According to CCSD(T)//ωB97X-D3(BJ), vapor-phase CoCl(OH) splitting into neutral CoCl and OH fragments (remark: not checked against measurements; spin-contaminated) has a dissociation energy at 0 K of 4.41 eV.
According to PBE0-D3(BJ), the gas-phase reaction Pb(NEtMe)2 → Pb(NEtMe) + NEtMe has a r(Pb-N), leaving ligand, reactant geometry of 2.140 Å, a Σ(Wiberg-Mayer bond orders) to the leaving ligand of 0.97, a relaxed force constant of the bond that breaks of 230 N/m, a net charge on the dissociating ligand in the undissociated reactant from Bader analysis of -0.50 e and an electronic dissociation energy to unrelaxed fragments of 225 kJ/mol.
At the HSE06 on r2SCAN+rVV10 geometries level, W substituting for Zr at the 180° domain wall on (010) in ferroelectric orthorhombic (Pca2_1) ZrO2 (sign-flipped tetragonal distortion, zero polar-layer shift, Pbca-like at the wall, q = +2, defect at x = 0, y = 0, z = 0 of the nonpolar parent cell, areal density 1/(54 Å²) on the wall, wall migration with oxygen passing through the plane of cations) (remark: not checked against measurements) shows a total barrier to moving the same area of domain wall with no defect present of 0.768 eV.
According to DFT (PBEsol), wurtzite-type Al0.75Sc0.25N with yttrium substituted on 8.33% of the cation sites ((0001) film, biaxial strain ε = -2%, one Al32Sc12Y4N48 quasirandom cell, lowest-lying unconstrained +P to −P path found, 48 f.u.) (remark: not checked against measurements) has a ΔEsw (switching barrier) of 67.9 meV per formula unit.
According to DFT (PBEsol), AlNi [Pm-3m, cubic] (under [111] uniaxial tensile stress) (remark: past the first instability in r2SCAN) has a true stress σ at a tensile strain of 30% of 22.9 GPa.
At the HSE06+rVV10 on r2SCAN+rVV10 geometries level, one nickel atom on an unsupported 1H-WS2 monolayer with a pair of sulfur vacancies stacked directly above one another in the two faces (remark: the same calculation in r2SCAN+rVV10 missed its lab check) shows a maximum binding energy over all sites, relative to the free atom (positive = bound) of 3.26 eV, an energy at the penetration transition state, referenced to the free atom of -0.20 eV, a relative energy of the deepest site (zero: adatom on pristine sheet) of -1.18 eV and an energy difference between the penetration transition state and an adatom on the pristine sheet, positive if the transition state is higher of 1.88 eV.
According to r2SCAN+rVV10, monoclinic (P21/c) ZrO2 with Be on 3.12% of the cation sites and compensating vacancies on 1.56% of the O sites (clamped to the polar phase's (001) plane at +2% biaxial strain, in its own lowest orientation, one quasi-random Zr31BeO63 cell) has a mean net Bader charge of Be of 1.76 e, a mean net Bader charge of Zr of 2.68 e and a mean net Bader charge of O of -1.35 e.
At the DFT (r2SCAN) level, Ir (fcc) sigma-9 (114)[1-10] symmetric tilt boundary containing Cl (Γ = 1/1.25 atoms/nm²) (remark: only its sign was checked against measurements; the parted cell's thin grains changed as it relaxed) shows a free-surface minus interface segregation energy per solute atom (Rice-Wang, negative = embrittling), with the most stable site on either fracture surface of -4.70 eV and an areal change in separation energy caused by the solute, for the most favorable site on either fracture surface of -0.60 J/m².
According to PBEsol (partly with r2SCAN force constants) + T-matrix and Boltzmann transport, Be on C's site in 4H-SiC [P63mc] (4H polytype, quasi-cubic (k) C site, charge -2, no free-carrier scattering, 1e20 defects/cm³, averaged over directions) (remark: the same calculation in r2SCAN missed its lab check on dopants that give free carriers; the change in the bonds probably reaches beyond the atoms calculated) has a LTC at room temperature with the defect modelled solely by its mass difference ΔM of 423 W/(m K).
At the transition-state theory with Eckart tunneling on PBE0-D3(BJ)//ωB97X-D3(BJ) level, the gas-phase reaction HfCpCl3 + HOSiH2OSiH2OH → Hf(OSiH2OSiH2OH)Cl3 + CpH (second reactant: a molecular model of a pair of neighbouring silanols; surface modeled: silica) (remark: not checked against measurements; a proton relay through the neighboring OH wasn't searched, and can be far lower; another of the model's groups binds in the highest saddle, which may lie too low) shows a log10(k∞/cm³ molecule⁻¹ s⁻¹) at 100 °C of -19.2, a log10(k∞/cm³ molecule⁻¹ s⁻¹) at 200 °C of -18.8, a log10(k∞/cm³ molecule⁻¹ s⁻¹) at 300 °C of -18.5 and a log10(k∞/cm³ molecule⁻¹ s⁻¹) at 400 °C of -18.3.
According to DFT (r2SCAN), a Ga-on-Si substitution (Ga_Si) in CaF2-type NiSi2 (remark: not checked against measurements) has a relaxation volume ΔV_rel of 0.9 Å3, a dE_f/dε for biaxial strain in the (001) plane, tension positive of -6 meV/% and a slope of defect formation energy vs. axial tensile strain, uniaxial stress in the [100] direction of -2 meV/%.
At the TASK level, Sn_Ga with added F near the a-Al2O3/a-InGaZnO4 interface (within non-crystalline InGaZnO4, 0.6 Å from interface no. 1) (remark: one site in one model; one charge is only metastable; the glass itself may hold the carrier; includes a wider rearrangement of the stack; the same calculation in HSE06 missed its lab check) shows an ε(+2/+1) − E_VBM, a-InGaZnO4 of -0.26 eV, an ε(+2/0) − E_VBM, a-InGaZnO4 of -0.28 eV and an ε(+1/0) − E_VBM, a-InGaZnO4 of -0.30 eV.
At the r2SCAN with semicore states level, an O atom (bonded to 1 In, 1 Ga and 2 Zn at 1.94 to 2.19 Å) (the lower in coupling of 2 such) in amorphous phase of In-Ga-Zn-O with 1:3:2 cation stoichiometry (quenched, defect-free, sample ID 3) (remark: such values missed their lab check; a learned potential made the glass) shows a ¹⁷O quadrupolar coupling constant C_Q of 1.45 MHz.
At the r2SCAN-D4//ωB97X-D3(BJ) level, the gas-phase dissociative ionization e⁻ + HfCl3(acac) → HfCl3⁺ + acac + 2 e⁻ (acac: acetylacetonato) (remark: not checked against measurements) shows a thermochemical reaction threshold ΔE(0 K) of 13.28 eV.
According to r2SCAN with HSE06 band edges, B on As's site in zinc-blende AlAs [F-43m] (with the pure elements as reservoirs) (remark: not checked against measurements) has a formation energy with the Fermi level at midgap of 3.39 eV and a thermodynamically stable charge state at EF = E_VBM + Eg/2 of -2 e.
According to r2SCAN + Boltzmann transport with a constant relaxation time, La3TlC [Pm-3m] (r2SCAN structure) (remark: this method missed its lab check on Hall coefficients for a constant mean free path) has a weak-field ordinary Hall coefficient at 295 K of 13.3 ×10⁻¹⁰ m³/C.
At the r2SCAN+rVV10 level, P42/nmc-phase ZrO2 whose cation sites are 6.25% Al and whose O sites are 1.56% vacant, the vacancies compensating the dopant (epitaxially strained to the (111) plane of the polar phase at +3% biaxial strain, in its own lowest-energy orientation, single Zr30Al2O63 SQS) (remark: not checked against measurements; the tetragonal cell is distorted, and is tetragonal only on average) shows a shortest pseudocubic lattice parameter of 5.111 Å, a middle pseudocubic lattice parameter of 5.123 Å and a longest edge of the pseudocubic cell of 5.253 Å.
According to DFT (r2SCAN), an O atom (bonded to 1 In, 1 Ga and 2 Zn; 2.95 Å from the defect) at an O vacancy holding two H (charge 0; as two H on metals; the missing O was bonded to 2 In, 1 Ga and 1 Zn; nearest metals Zn at 1.9 Å, In at 2.2 Å, Ga at 2.3 Å, In at 2.6 Å and Zn at 3.1 Å) in amorphous phase of In-Ga-Zn-O with 2:1:2 cation stoichiometry (remark: not checked against measurements; a learned potential made the glass; includes a lasting rearrangement of the glass; with the core hole its sign may differ) has an O 1s XPS binding energy shift (initial-state approximation) referenced to the mean of all O sites in the defect-free film of 0.27 eV and an O 1s binding energy shift without final-state effects, relative to the same atom in the absence of the defect of 0.03 eV.
At the DFT (r2SCAN) level, oxygen-vacancy–chlorine complex near the amorphous SiO2/amorphous InGaZnO4 interface (model no. 2) (within non-crystalline SiO2, 5.7 Å from interface no. 1) (remark: one site in one model; not checked against measurements) shows an energy released on binding a free Cl atom, with the defect in charge state +1 both before and after of 4.27 eV, an energy released on binding a free Cl atom, with the defect in charge state 0 both before and after of 1.12 eV, a detachment energy of chlorine as a free atom when the Fermi level lies at the valence band edge of amorphous InGaZnO4 of 2.37 eV, an energy released on binding a free Cl atom, with the Fermi level at mid-gap of amorphous InGaZnO4 of 3.13 eV and a Cl binding energy with EF at the conduction band edge of a-InGaZnO4 (free-atom reference, positive = bound) of 2.43 eV.
According to HSE06 ΔSCF on HSE06+D3(BJ) geometries, an O atom (bonded to 1 Si at 1.54 Å; 0.0 Å from the defect's centre; 0.7 Å into the amorphous SiO2 from the interface) at an O dangling bond (backed by one Si) (charge -1; 0.7 Å into the amorphous SiO2 from the interface) in a stack of amorphous SiO2/monolayer MoS2 stack (remark: atoms' shifts narrowly missed their lab check; one small model of the interface) has an O 1s binding energy shift relative to the average inside the defect-free amorphous SiO2 of -5.29 eV.
At the HSE06 on r2SCAN+rVV10 geometries level, a free-standing (100) film of 6 cation layers cut from non-polar orthorhombic (Pbcn) HfO2 (indexed on a 4.9 × 5.7 × 5.2 Å cell, with 1 × (O replaced by NH) on each face per 30 Å² cell) (remark: not checked against measurements; sensitive to the arrangement of H) shows an absolute difference in E_vac between the top and bottom surfaces of 0.00 eV and a change in ionization potential relative to the bare film (from the bulk VBM, averaged over both surfaces) of -1.20 eV.
According to RPBE + transition-state theory with r2SCAN vibrations, MoAl5 [R-3c, rhombohedral] (Mo-rich by 0.2 at.%) (remark: the same calculation in r2SCAN missed its lab check on diffusion in compounds; a lower path may exist) has an activation energy for net-transport (non-tracer) diffusion of whole formula units in the basal plane at 300 °C of 1.92 eV, a log10 of the mass-transport (not tracer) diffusion coefficient of whole formula units in cm²/s at 100 °C in the basal plane of -29.1, a log10 of the mass-transport (not tracer) diffusion coefficient of whole formula units in cm²/s at 300 °C in the basal plane of -20.0 and a log10 of the mass-transport (not tracer) diffusion coefficient of whole formula units in cm²/s at 400 °C in the basal plane of -17.5.
At the r2SCAN+rVV10 level, an M-phase (P21/c) ZrO2 (-111) film with 6 layers of metal ions and vacuum on both sides (bare, doped with 1 Si for Zr per 44 Å² cell, dopants in the middle layers) (remark: not checked against measurements) shows a Si incorporation energy with uptake of α-cristobalite SiO2 and release of monoclinic ZrO2 of 2.078 eV per Si and an unsigned change in vacuum-level step relative to the undoped film of 0.45 eV.
According to PBEsol on HSE06 geometries, Cu on Ti's site in anatase TiO2 [I41/amd] (charge +1, spin 2, about Cs symmetry, nucleus: O with 2 Ti at 1.92 Å and 1 Cu at 1.96 Å, 1.96 Å from the atom with the most spin) (remark: a lower, rearranged state exists; the sign means little, as η is near 1) has a quadrupolar coupling constant χ of oxygen-17 of -3.38 MHz.
According to ωB97M-V//ωB97X-D3(BJ), the gas-phase dissociative ionization e⁻ + Si(NMe2)2(OEt) → Si(NMe2)(OEt) + NMe2⁺ + 2 e⁻ (remark: not checked against measurements; a ground state's spin is unsure; the ion is taken intact, though it has a lower isomer) has a thermochemical reaction threshold ΔE(0 K) of 10.55 eV.
At the scalar-relativistic r2SCAN level, a pair of neutral P and Te atoms in vacuum (lowest electronic state found, interaction energy divided by the bare nuclear Coulomb repulsion) (remark: not checked against measurements) shows a screening function Φ(R = 2 Å) of -0.000407 and a screening function Φ(R = 2.2 Å) of -0.000621.
At the ωB97M-V/C-PCM//B3LYP-D4 level, the oxidation of the Ge–H bond in the Ge cluster model Ge(GeH3)2F-H by H2O2 in aqueous solution (extra explicit H2O: 3, etchant: 1 mol/L, reaction type: multistep oxidation) (remark: this method missed its lab check; probably too high, as this functional overestimates saddles with a long O-O bond) shows a free energy of the second transition state (formation of the H-O bond with cleavage of the Ge-H and O-O bonds) with respect to the isolated reactants at 25 °C of 153.2 kJ/mol.
According to r2SCAN with a full core hole, an O atom (neighbours In at 2.15 Å (which has 3 O), In at 2.17 Å (5 O), In at 2.19 Å (5 O), In at 2.37 Å (6 O); 2.45 Å from the defect) at an O vacancy (charge 0; the missing O was bonded to 3 In; nearest metals In at 1.5 Å, In at 1.9 Å, In at 2.6 Å, In at 3.0 Å and In at 3.5 Å) in amorphous phase of In-Ga-Zn-O with 10:1:1 cation stoichiometry (remark: such values missed their lab check; a learned potential made the glass) has a chemical shift of the O K absorption edge onset vs. the same atom with the defect absent of -0.26 eV and a shift of the intensity-weighted mean energy of the O K-edge absorption vs. the same atom with the defect absent of -0.59 eV.
At the transition-state theory on rev-vdW-DF2//r2SCAN+rVV10 level, the reaction [C6H13S]* + HfCp(NMe2)3 → NMe2* + [C6H13S]Hf(C5H5)(NMe2)2 (HfCp(NMe2)3 = (cyclopentadienyl)tris(dimethylamido)hafnium) at a full inhibitor layer of hexanethiol (bound by HexSH → C6H13S* + ½ H2; 5.7 per nm²), less one molecule per cell, on clean ruthenium (0001) surface (1.57 nm² surface unit cell, gas-phase pressure of 10 Pa) (remark: not checked against measurements; from a constrained structure, not a true saddle; with estimated vibrations) shows a decadic logarithm of the rate coefficient in s⁻¹ for reaction out of the adsorbed state at 250 °C of -51.8.
At the RPBE//r2SCAN+rVV10 level, the etch step (*O)(*Si)(*SiCl)SiCl + Cl2(g) → (*O)(*Si)SiCl2 + *SiCl2 (Cl2 breaking the Si-Si dimer bond; O inserted in one of its back bonds) on Cl/Si(100)-(2×1) with Cl-Si-Si-Cl dimers (1.18 nm² surface cell) (remark: r2SCAN+rVV10 missed its lab check on barriers; a lower path may exist) shows an E(TS) − E(adsorbed reactants) of 1.06 eV, a ΔETS vs. isolated reactants of 1.18 eV and a largest energy rise from any state to a later one on the reaction profile (overall barrier) of 1.18 eV.
At the ωB97M-V without VV10//ωB97X-D3(BJ) level, gaseous PH(iPr) (name: hydrido(isopropyl)phosphorus) (remark: not checked against measurements) shows an average static electronic dipole polarizability of 9.90 Å3.
According to CCSD(T)//ωB97X-D3(BJ), the gas-phase dissociative ionization e⁻ + InMePh → InMe⁺ + Ph + 2 e⁻ (remark: not checked against measurements) has a thermochemical reaction threshold ΔE(0 K) of 8.96 eV.